First-principles data

| Formula | Symmetry | Case | Theory | Remark | Aluminum-27 nuclear quadrupole coupling eQV_zz/h [MHz] | Spin density integrated over the atom's Voronoi cell [electrons] |
|---|---|---|---|---|---|---|
| α-Al2O3 | R-3c | interstitial Rh, charge 0, spin 1/2, about C1 symmetry, nucleus: Al with 6 O at 1.85 to 1.97 Å, 3.99 Å from the atom with the most spin | PBEsol on HSE06 geometries | - | 1.69 | 0.006 |
| wurtzite aluminum nitride | P63mc | substitutional Hf on the Al site next to substitutional Ti on the Al site, charge -1, spin 3/2, about C1 symmetry, nucleus: Al with 4 N at 1.82 to 1.91 Å, 3.12 Å from the atom with the most spin | r2SCAN on HSE06 geometries | the ground state is unsure | -3.37 | 0.017 |